Simulation summary

[r2SCAN meta-GGA] Fe2 Th1 (Fd-3m), spin-paired calculation (remark: doubtful: it includes the strain energy of another functional's geometry): energy difference E − E(FM start) = 518.1 meV per Fe atom
[DFT-LDA] As2 Fe1 Rb1 Zr1 (I-4m2), alternating spin-up and spin-down (101) planes (remark: doubtful: it includes the strain energy of another functional's geometry): energy difference E − E(FM start) = 7.97 meV per Fe atom